Computed values

At the DFT-PBEsol level, ordered HfSiTe0.5Se0.5 (space group P4mm) (remark: doubtful) shows a phonon-limited basal-plane resistivity at 300 K of 16.02 uOhm cm, a ρ_ph(300 K) along c of 155.8 uOhm cm, an electron-phonon coupling strength λ of 0.103 and a mean free path l_e of conduction electrons at 300 K of 28.48 nm.
According to DFT-PBEsol, B4N3As (space group P3m1) (biaxial ε_∥ = +1.2%, (0001) plane) has a phonon-limited basal-plane resistivity at 300 K of 50.30 uOhm cm, a ρ_ph(300 K) along c of 218.8 uOhm cm, an electron-phonon coupling strength λ of 0.862 and a mean free path l_e of conduction electrons at 300 K of 3.378 nm.
At the DFT-r2SCAN level, CuGaAl (space group P4/nmm) shows a phonon-limited basal-plane resistivity at 300 K of 5.776 uOhm cm, a ρ_ph(300 K) along c of 6.356 uOhm cm, an electron-phonon coupling strength λ of 0.355 and a mean free path l_e of conduction electrons at 300 K of 16.61 nm.
According to DFT-PBEsol, Zr6BSi2 (space group P-62m) (keeping the Ti6BSi2 lattice) has a phonon-limited basal-plane resistivity at 300 K of 102.8 uOhm cm, a ρ_ph(300 K) along c of 32.45 uOhm cm, an electron-phonon coupling strength λ of 0.808 and a mean free path l_e of conduction electrons at 300 K of 2.138 nm.
At the DFT-r2SCAN level, Hf3TaAl2C2 (space group P3m1) shows a phonon-limited basal-plane resistivity at 300 K of 20.82 uOhm cm, a ρ_ph(300 K) along c of 40.12 uOhm cm, an electron-phonon coupling strength λ of 0.339 and a mean free path l_e of conduction electrons at 300 K of 8.695 nm.
At the DFT-PBEsol level, RuSn2 (space group I4/mcm) shows a phonon-limited basal-plane resistivity at 300 K of 27.43 uOhm cm, a ρ_ph(300 K) along c of 56.39 uOhm cm, an electron-phonon coupling strength λ of 1.261 and a mean free path l_e of conduction electrons at 300 K of 4.052 nm.
According to DFT-PBEsol, ZrMoN2 (space group P312) (on the lattice of TiMoN2) has a phonon-limited basal-plane resistivity at 300 K of 33.95 uOhm cm, a ρ_ph(300 K) along c of 39.25 uOhm cm, an electron-phonon coupling strength λ of 0.478 and a mean free path l_e of conduction electrons at 300 K of 6.541 nm.
At the DFT-r2SCAN level, ZrRuCu2 (space group P4/mmm) shows a phonon-limited basal-plane resistivity at 300 K of 12.63 uOhm cm, a ρ_ph(300 K) along c of 18.18 uOhm cm, an electron-phonon coupling strength λ of 0.104 and a mean free path l_e of conduction electrons at 300 K of 25.98 nm.